{"compound": "zinc-blende ZnTe(110) on orthorhombic MgTi₂O₅(001)", "method": "r2SCAN+rVV10 with HSE06 band edges", "VBM of ZnTe relative to MgTi₂O₅ [eV]": 2.25, "CBM of ZnTe relative to MgTi₂O₅ [eV]": -0.168}
{"compound": "orthorhombic Bi₂GeO₅(100) on trigonal CaI₂(0001)", "method": "r2SCAN+rVV10 with HSE06 band edges", "VBM of Bi₂GeO₅ relative to CaI₂ [eV]": -1.01, "CBM of Bi₂GeO₅ relative to CaI₂ [eV]": -1.75}
{"compound": "P2/c GdTaO4(11-1) on Cmc21 Ag2GeS3(100)", "method": "r2SCAN+rVV10 with HSE06 band edges", "remark": "4f levels left out", "VBM of GdTaO₄ relative to Ag₂GeS₃ [eV]": -1.93, "CBM of GdTaO₄ relative to Ag₂GeS₃ [eV]": 2.05}
{"compound": "P-4m2 AlInP2(100) [zincblende (110)] on Pa-3 RuSe2(100)", "method": "r2SCAN+rVV10 with HSE06 band edges", "VBM of AlInP₂ relative to RuSe₂ [eV]": 0.180, "CBM of AlInP₂ relative to RuSe₂ [eV]": 1.14}